formula	space group	case	functional	density of states within about 0.2 eV of the Fermi level [states/eV per atom]
CuZr2	C2/m	(110)-oriented surface, film 6.0 angstroms in thickness	r²SCAN+D3(BJ)-ATM	0.909
WMoSi4	Cmmm	(010)-oriented surface, film 15.6 angstroms in thickness	PBE	0.303
Y2Pd2Pb	P4/mbm	(100)-oriented surface, film 11.6 angstroms in thickness	PBEsol	0.532
CV2	Pbcn	(010)-oriented surface, film 11.4 angstroms in thickness	LDA	0.811